{"formula": "BH3 adsorbate on a fluorinated m-HfO2(-111) slab, 18.3 F atoms/nm²", "case": "coverage 0.76 per nm², intact", "xc": "r2SCAN+rVV10", "remark": "the surface is metastable, as it has a lower form", "shortest adsorbate–surface H–Hf distance [Å]": 2.04, "shortest adsorbate–surface B–F distance [Å]": 1.57, "largest change in B–H bond distance upon adsorption [Å]": 0.059}